Crystal	Space group	Method	Energy relative to the P-62m order with 67% unlike pairs [meV/atom]
Ca3Ag3AsP2	P3, trigonal	DFT (r2SCAN)	1.916